{"formula": "monoclinic InGaAl₂Sb₄", "sg": "Pm", "xc": "LDA", "remark": "doubtful: the gap is so narrow that the bands may be inverted", "hole effective mass (harmonic mean over directions) [m_0]": 0.088}
{"formula": "CuPt-ordered InGaSb2", "sg": "R3m", "case": "neutral Sb-on-In antisite, 28-atom cell", "xc": "HSE06", "total spin magnetic moment of the cell [Bohr magnetons]": 0.000, "largest local magnetic moment (spin contribution) [Bohr magnetons]": 0.000}
{"formula": "orthorhombic W₂MoGe₂Si₄", "sg": "Fmm2", "xc": "rev-vdW-DF2", "theoretical Eg [eV]": 0.00}
{"formula": "orthorhombic tridymite (SiO₂)", "sg": "C222₁", "case": "(110) surface plane, 4.4 Å film", "xc": "PBE0@PBE", "electron affinity (EA) [eV]": 2.03, "experimental value": "SiO2 (phase not stated): electron affinity = 0.9 eV"}
{"formula": "rock-salt ScP(001) slab", "case": "13.3 Å film", "xc": "r2SCAN", "electronic DOS in a window of about ±0.2 eV centered on the Fermi energy [states/eV per atom]": 0.086}
{"formula": "trigonal ordered CdSe₀.₅Te₀.₅(112̄0) slab", "sg": "P3m1", "case": "8.9 Å film", "xc": "PBE", "electron affinity (EA) [eV]": 3.99}
{"formula": "α-ZrSi", "sg": "Pnma", "case": "(100) surface, 13.9 Å film", "xc": "AM05", "remark": "doubtful: it includes the strain energy of another functional's geometry", "specific surface energy [J/m^2]": 2.56}
{"formula": "KCl", "case": "(110) film, about 11 Å thick, with Ag for the outermost K", "xc": "RPBE", "electron affinity (EA) [eV]": 4.48}